Calculated properties

Ni3Te2(001) surface (No. 11), d_slab = 15.2 Å by MACE-MPA-0 (machine-learned potential) => surface energy per unit area 0.62 J m-2